second transition state in the aqueous oxidation of the Ge-Si bond of Ge(SiH3)3-SiH3 (a cluster model of SiGe) by H2O2 with F⁻, 3 further explicit waters, etchant at 1 mol/L, its parts already together, multistep oxidation; at this point: Ge-O forms, Si-O forms, Ge-Si breaks and O-O breaks
functional: B3LYP-D4/C-PCM
distance between the central Ge and the leaving Si: 3.286 Å
absolute value of the imaginary frequency: 493 cm-1
Ge···O distance for the bond being formed: 2.686 Å
entering group–reaction centre–leaving group angle: 72 degrees

the second intermediate in the aqueous oxidation of the Ge-Si bond of GeH2(SiH3)-SiH3 (a cluster model of SiGe) by H2O2, 6 further explicit waters, etchant at 1 mol/L, multistep oxidation; at this point: with the bond broken and nothing in its place
functional: B3LYP-D4/C-PCM
distance between the central Ge and the leaving Si: 4.501 Å